baddeleyite-type HfO₂, hafnium interstitial, charge -1, spin 1/2, about C1 symmetry, nucleus: Hf with 6 O at 2.11 to 2.50 Å and 3 Hf at 2.61 to 2.84 Å, part of the defect and with the most spin
functional: HSE06
remark: hardly checked against measurements for such a metal; the orbital term is left out, and may be large; the isotropic part lacks core polarization
principal ¹⁷⁷Hf hyperfine value (smallest in size): 107 MHz
principal ¹⁷⁷Hf hyperfine value (middle in size): 114 MHz
principal ¹⁷⁷Hf hyperfine value (largest in size): 198 MHz